Computed values

Q: What does DFT-PBEsol give for monoclinic Y₂C₃N₆ [C2/m] (-1.2% biaxial strain in the (001) plane)?
A: The static εr is 11.1.

Q: What does PET-MAD-S 1.6 (machine-learned potential) give for tetragonal ordered W₀.₇₅Mo₀.₂₅Ge₀.₂₅Si₁.₇₅ [P4mm]?
A: The lowest q = 0 optical phonon frequency ν_opt (minus sign if imaginary) is 86.59 cm^-1.

Task: estimate the DFT-PBEsol result for tetragonal MgRbH₂F [P4/mmm] (+2.25% uniaxial strain along [110]).
Answer: static εr 8.8

Q: What does EAM (force field) give for hexagonal Al₃Cu₃Pt₂ [P6̄2m]?
A: The lowest q = 0 optical phonon frequency ν_opt (minus sign if imaginary) is -37.63 cm^-1.

Task: estimate the hybrid DFT (HSE06) result for TaNiSi [F-43m] (+2% biaxial strain in the (001) plane, other dimensions held).
Answer: density of states N(E) averaged over approximately EF ± 0.2 eV 0.509 states/eV per atom, mean Fermi velocity ⟨vF⟩ 5.105 10⁵ m/s, elastic strain energy 15.72 meV/atom and average of the two in-plane principal stresses (tension taken as positive) 8.186 GPa

Q: What does EV93 give for tetragonal Be₄MgSSe₄ [I4̄m2] (remark: doubtful)?
A: The mh* (harmonic average over directions) is 0.602 m0.

Q: What does PBEsol0+SOC give for CsRbCd2P2 [P4mm] (-0.8% biaxial strain in the (001) plane) (remark: without LO-TO splitting)?
A: The highest phonon wavenumber at q = 0 (without LO–TO splitting) is 264 cm^-1.

Q: What does rVV10 give for triclinic In₆Te₃SeS₂ [P1]?
A: The formation energy per atom is -0.40 eV/atom.

Q: What does DFT (r2SCAN) give for Au2Al2Se3Te [C2]?
A: The mean electronic dielectric constant ε∞ is 8.072 and the static refractive index n(0) averaged over directions is 2.841.

Task: estimate the DFT-PBEsol result for orthorhombic PbSiC [Imm2].
Answer: density of states N(E) averaged over approximately EF ± 0.2 eV 0.335 states/eV per atom

Task: estimate the optB88-vdW result for monoclinic ordered Ta₀.₂₅Nb₀.₇₅ [P2/m] (remark: without LO-TO splitting).
Answer: highest phonon wavenumber at q = 0 (without LO–TO splitting) 200 cm^-1

Task: estimate the DFT (r2SCAN) result for orthorhombic ordered Cd₀.₂₅Hg₀.₅Zn₀.₂₅Te₀.₅S₀.₅ [Amm2].
Answer: maximum zone-centre vibrational frequency of the computational cell 258.6 cm^-1 and excess enthalpy over a mechanical mixture of Amm2 CdHg₂ZnTe₄ and Amm2 CdHg₂ZnS₄ 44.10 meV/atom